DFT results

an isolated pair of neutral Na and Cu atoms, lowest electronic state found, head-on collision, by centre-of-mass energy
functional: scalar-relativistic Hartree-Fock
remark: not checked against measurements
distance of closest approach (at 1000 eV): 0.4262 Å
distance of closest approach (at 3000 eV): 0.2813 Å